Compound & Space group & System & Functional & Result \\
\hline
orthorhombic Hf2TiCo2Si3 & No. 63 & (010) slab & DFT (r2SCAN) & surface formation energy 1.89 J m⁻² \\
ZrCuSiAs-type LaZnAsO & No. 129 & - & G₀W₀@r2SCAN (with r2SCAN's spin-orbit coupling added) & calculated G0W0+SOC direct band gap 1.52 eV; lowest direct bandgap relative to the fundamental bandgap (one-shot GW with spin-orbit interaction) 0.00 eV \\
orthorhombic AgGaTeSe & No. 24 & temperature: 300 & Boltzmann equation in PET-MAD, on a structure that the potential relaxed and DFT didn't & proportion of lattice thermal conductivity due to interband phonon tunnelling at 300 K (Boltzmann transport, machine-learned interatomic potential) 13.10 %; four-phonon scattering fraction for heat-carrying phonons at 300 K (BTE, MLIP) 26.9 %; phonon mean free path at 50% cumulative lattice thermal conductivity at 300 K (BTE, machine-learning potential) 9.8 nm; 300 K lattice thermal conductivity (LTC) along a from the Peierls–Boltzmann equation using a machine-learned potential 0.74 W/(m·K); lattice thermal conductivity along the b axis at 300 K from the Boltzmann transport equation with a machine-learning potential 0.90 W/(m·K); c-axis κ_lat at 300 K from Boltzmann transport with a machine-learned force field 0.75 W/(m·K) \\
Ba2SiTe4 & P21 & - & DFT (r2SCAN) & B_0 21 GPa \\
orthorhombic Mn3Sn2 & No. 62 & - & DFT (r2SCAN) & mass per unit volume 7.19 g/cm^3; energy above the convex hull of competing phases -15 meV/atom; cohesive energy 3.29 eV/atom; density of states at the Fermi level 0.60 per eV per atom \\
Re2SeS3 & P-1 & - & r2SCAN+rVV10 & mass per unit volume 7.93 g/cm^3; energy above the convex hull of competing phases 3 meV/atom; cohesive energy 5.27 eV/atom \\
MgBeTe2 & I-42d & - & r2SCANh & high-frequency dielectric constant 5.76; lowest zone-center optical phonon frequency 71 cm-1; highest Γ-point phonon frequency including LO–TO splitting 453 cm-1 \\
TbRhIn & P-62m & - & DFT (r2SCAN) & mass per unit volume 9.87 g/cm^3; energy above the convex hull of competing phases 6 meV/atom; density of states at the Fermi level 0.60 per eV per atom \\